Calculated properties

double perovskite NaLa₂TaO₆ by r2SCAN meta-GGA -> density 6.91 g/cm³, energy above competing phases -5 meV/atom, cohesive energy 6.75 eV/atom
Cd1 Cu2 S8 Sn3 (R-3m) by r²SCAN+rVV10 -> volume 21.4 Å³/atom
Mg7NiO8 (P4/mmm), (201) surface by r²SCAN+U -> surface energy 1.49 J/m2
rock-salt GaN by r2SCAN meta-GGA -> density 7.42 g/cm³, energy above competing phases 475 meV/atom, cohesive energy 3.99 eV/atom; vs measured: GaN (P63mc): density = 6.15 g/cm³ (298 K), cohesive energy = 204.7 kcal/mol, or 4.438 eV per atom (298 K)
Cd2 Pd1 Y1 (Cmcm), (170)-oriented surface by r2SCAN meta-GGA -> surface energy 1.13 J/m2
O2 Pb1 (Pnma), (101)-oriented surface by r2SCAN meta-GGA -> ionization energy 8.07 eV
Li2Sr3Bi4O12 (P1), no spin by r2SCAN meta-GGA -> density 7.10 g/cm³, cohesive energy 4.32 eV/atom
Sc2 Se3 (Fddd) by r2SCAN meta-GGA -> density 4.48 g/cm³, energy above competing phases -100 meV/atom, cohesive energy 5.10 eV/atom; vs measured: density = 4.55 g/cm³ (Sc2S3 type, orthorhombic, 298 K), cohesive energy = 4.91 eV per atom (heats of formation)
Ag1 As1 O6 Te1 (P-31c) by r2SCAN meta-GGA -> energy of formation -0.99 eV/atom
I1 In1 S1 (Pmmn) by r²SCAN+rVV10 -> barrier to sliding 5.06 meV/Å²
ordered ZnSe₀.₈S₀.₂ (R3m) by r²SCAN+rVV10 -> flatness of the equilibrium shape 1, mean surface energy of the equilibrium shape 0.57 J/m², sphericity of the equilibrium shape 0.905
Hf2SiSe2 (R-3m) by r²SCAN+rVV10 -> density 8.05 g/cm³, energy above competing phases 141 meV/atom, cohesive energy 5.86 eV/atom, states at Fermi level 0.22 per eV per atom
Al2 Ge1 Si3 W3 (C2) by r2SCAN meta-GGA -> bulk modulus 209 GPa
Cu2 Pt3 Sr1 (P6/mmm) by r²SCAN+rVV10 -> bulk modulus 156 GPa
ordered ZnGe₀.₅Si₀.₅N₂ (P2₁), vanadium-for-Zn substitution by the study of a defect in HSE06 (with r²SCAN's lattice and size correction) -> defect's donor level by HSE06, below the conduction-band bottom 1.10 eV, defect's deepest level by HSE06, from the nearer band edge 1.10 eV
MgGa2GeN4 (I-42m) by HSE06 hybrid DFT -> computed least direct gap 3.47 eV